DFT results

Task: estimate the r2SCAN ΔSCF on r2SCAN+rVV10 geometries result for a C atom (bonded to 2 H and 2 C; one of 4 alike) of intact adsorbed HexSH on hydroxylated monoclinic ZrO2(-111), with 4.5 bridging OH per nm² (coverage 0.75 per nm²) (remark: its lab check passed, but had no case like this; at best metastable, as a reacted form is lower).
Answer: C 1s binding energy (referenced to the vacuum level of the adsorbate-free surface, calibrated to one measured line) 289.80 eV

Task: estimate the RPBE ΔSCF on r2SCAN+rVV10 geometries result for a C atom (bonded to 3 H and Si; one of 3 alike) of intact adsorbed SiMe3Cl on bare Cu(100) (coverage 0.99 per nm²) (remark: its lab check passed, but had no case like this; the hole is probably overscreened in this small cell).
Answer: C 1s binding energy (referenced to the Fermi level, calibrated to one measured line) 284.61 eV

Task: estimate the PBEsol ΔSCF on r2SCAN+rVV10 geometries result for a C atom (bonded to 3 H and C) of intact adsorbed EtOH on hydroxylated monoclinic HfO2(001), with 7.6 bridging OH per nm² (coverage 0.95 per nm²) (remark: its lab check passed, but had no case like this).
Answer: C 1s binding energy (referenced to the vacuum level of the adsorbate-free surface, calibrated to one measured line) 290.53 eV

Q: What does HSE06 ΔSCF on r2SCAN+rVV10 geometries give for a C atom (in C8H17N2Ni; bonded to 3 H and C; 1.1 Å above the adsorbate-free surface's top heavy atom) of the adsorbed product of the step O-H* + Ni(iPr-amd)2 → O-Ni(iPr-amd)* + HiPr-amd (iPr-amd = N,N'-diisopropylacetamidinato) on α-cristobalite SiO2(101) with 4.9 Q³ silanols/nm² (surface concentration Γ = 0.61 nm⁻²) (remark: its lab check passed, but had no case like this; the product may have lower forms)?
A: The C 1s binding energy (referenced to the vacuum level of the adsorbate-free surface, calibrated to one measured line) is 289.88 eV.